| crystal | functional | remark | calculated Tauc gap [eV] | refractive index at 633 nm |
|---|---|---|---|---|
| amorphous TiO2-HfO2-Y2O3 (molar ratio 71.4:20.5:8.1) | r²SCAN with HSE06's shift | a learned potential made the glass | 4.214 | 2.300 |
| amorphous Si60Al40 oxide | r²SCAN with HSE06's shift | a learned potential made the glass | 6.400 | 1.509 |